Computed values

We ran WC on Ag3 Pd1 Ti4 [P4/mmm] (using the Sc<sub>4</sub>PdAg<sub>3</sub> cell parameters) and found that its density of electronic states g(E) within roughly 0.2 eV on either side of the Fermi level is 1.351 states/eV per atom, its DOS spin polarization near E<sub>F</sub> is 25.82 % and its largest local spin magnetic moment μ<sub>spin</sub> is 0.892 Bohr magnetons.

When cubic antiperovskite Sr<sub>3</sub>SnO is calculated with DFT (PBEsol), the volume is 27 Å^3/atom.

We ran r2SCAN meta-GGA on Ag1 Co2 Y1 [P4/mmm] (using the ScCo<sub>2</sub>Ag cell parameters) and found that its density of electronic states g(E) within roughly 0.2 eV on either side of the Fermi level is 0.569 states/eV per atom, its ⟨v<sub>F</sub>⟩ is 3.271 10⁵ m/s, its DOS spin polarization near E<sub>F</sub> is -84.24 % and its largest local spin magnetic moment μ<sub>spin</sub> is 1.254 Bohr magnetons.

We ran vdW-DF2 on Cu1 Ge3 Sr1 [I4mm] and found that its theoretical band gap is 0.0 eV.